First-principles data

* monoclinic zirconia (#14), zirconium-site magnesium complexed with oxygen-site nitrogen, charge 0, spin 1/2, on the O site with 3 Zr at a mean 2.09 Å, about C1 symmetry, nucleus: Zr with 6 O at 2.05 to 2.31 Å and 1 N at 2.26 Å, 2.26 Å from the atom with the most spin: PBEsol on HSE06 geometries ⁹¹Zr quadrupole coupling constant CQ -29.7 MHz, net spin within the atom's Voronoi cell 0.001 electrons
* reaction Al(iPr-amd)(C2H5)* → Al(iPr-amd)* + C2H5* on Al/Cu-terminated θ-CuAl2(101), iPr-amd: N,N'-diisopropylacetamidinate: r2SCAN+rVV10//rev-vdW-DF2 (remark: this method puts whole depositions too far uphill) energy change of the surface reaction, each species adsorbed on its own 0.36 eV
* zinc-blende Si0.5Ge0.5, silicon-site iron, an ordered alloy, charge -2, spin 2, about Td symmetry, nucleus: Ge with 4 Si at 2.40 Å, 9.09 Å from the atom with the most spin, mean of 12 alike: HSE06 net spin within the atom's Voronoi cell -0.002 electrons, local s-channel spin population (PAW-sphere projection) -0.001 electrons, p-projected spin magnetization within the atom's PAW sphere 0.001 electrons
* HfSiO4 (hafnium silicate) (#141), hafnium-site cobalt, Q = -3, S = 1, pseudo-C2v symmetry: r2SCAN on HSE06 geometries total net spin on cobalt atoms 1.99 electrons, total net spin on hafnium atoms -0.04 electrons, total net spin on oxygen atoms 0.07 electrons, total net spin on silicon atoms -0.01 electrons
* a single Mn adatom on Mo(110), unreacted with the surface: PBEsol (remark: the same calculation in r2SCAN+rVV10 missed its lab check) atomic binding energy to the surface, referenced to the atom in vacuum (positive if bound) 3.70 eV
* reaction HI* → H* + I* on Ru(0001) precovered with 2.5 acac per nm², 1.59 nm² cell, acac: acetylacetonate: optB88-vdW//rev-vdW-DF2 (remark: not checked against measurements; an adsorbed state may be short-lived; only a state on top of the layer, and a chemisorbed one may have been missed) energy change of the surface reaction, each species adsorbed on its own -2.39 eV
* m-hafnium oxide, oxygen-site sulfur complexed with hafnium-site silicon, charge +1, spin 1/2, on the O site with 4 Hf at a mean 2.20 Å, about C1 symmetry, nucleus: S with 1 Si at 2.18 Å, 1 O at 2.35 Å and 3 Hf at 2.57 to 2.76 Å, part of the defect and with the most spin: PBEsol on HSE06 geometries (remark: this charge is never the stable one; the isotropic part lacks core polarization) isotropic hyperfine parameter a for ³³S 28.8 MHz, ³³S anisotropic hf interaction constant b (A_parallel = a_iso + 2b) 47.4 MHz
* nickel interstitial in amorphous MgSiO3, charge state +1, EF at midgap, averaged over the lowest-energy site of each cell: PBEsol on r2SCAN geometries (remark: not checked against measurements; a learned potential made the glass; the glass settled further in some cells) insertion energy relative to bulk Ni 1.73 eV, E_sol vs. isolated Ni atom -3.73 eV
* Co at the Σ3 (112)[1-10] symmetric tilt grain boundary in fcc Cu, substituting for Cu, 3.19 solute atoms per nm²: PBEsol + Landauer transport (remark: the same calculation in r2SCAN missed its lab check on pure metals' clean boundaries; the solute hardly binds there; the solute's site lies off the boundary plane; the functionals differ widely on the added resistance; what a magnetic solute adds depends strongly on the functional; may not be converged) additional specific resistance due to the solute 0.262 fΩ m², RA product 0.366 fΩ m², mean reflection coefficient for electrons 29.2 %, specific Landauer conductance (per unit area) 0.7986 ×10¹⁵ S/m²
* 3C-silicon carbide, silicon-site iron, 3C polytype, charge 0, spin 2, about C3v symmetry, nucleus: Si with 4 C at 1.86 to 1.89 Å, 3.09 Å from the atom with the most spin, mean of 6 alike: PBEsol on HSE06 geometries (remark: may be spin-contaminated) net spin within the atom's Voronoi cell 0.028 electrons
* hydroxylated α-Al2O3(0001), with 15.3 bridging OH per nm², reaction O-H* + (O)2GaMe* → (O)3Ga* + CH4 (later ligand exchange; following O-H* + GaMe3 → O-GaMe2* + CH4 and then O-H* + O-GaMe2* → (O)2GaMe* + CH4; the grafted Ga is bonded to two O and one OH of the surface), 1.37 nm² cell: transition-state theory on rev-vdW-DF2//r2SCAN+rVV10 (remark: r2SCAN+rVV10 missed its lab check on barriers) common logarithm of the barrier-crossing rate coefficient in s⁻¹ at 100 °C -6.5, common logarithm of the barrier-crossing rate coefficient in s⁻¹ at 200 °C -2.4, common logarithm of the barrier-crossing rate coefficient in s⁻¹ at 300 °C 0.3, common logarithm of the barrier-crossing rate coefficient in s⁻¹ at 400 °C 2.2
* (101)-oriented alpha-cristobalite SiO2 with a silanol number of 4.9 OH/nm2 (all single silanols), reaction Si-O-H* + InMe3 → Si-O-InMe2* + CH4 (next cycle's ligand exchange; following O-H* + SiCl4 → O-SiCl3* + HCl and then O-SiCl3* + H2O → O-SiCl2(OH)* + HCl and then O-SiCl2(OH)* + H2O → O-SiCl(OH)2* + HCl and then O-SiCl(OH)2* + H2O → O-Si(OH)3* + HCl; the grafted Si is bonded to one O of the surface), 1.63 nm² supercell: HSE06-D3(BJ)//r2SCAN+rVV10 (remark: r2SCAN+rVV10 missed its lab check on barriers) barrier height ΔE‡ referenced to the adsorbed reactant state 0.68 eV, relative energy of the TS (separated reactants = 0) -0.22 eV, reverse barrier from the adsorbed products 1.46 eV, overall energy barrier including desorption (largest rise from any state to a subsequent one) 0.68 eV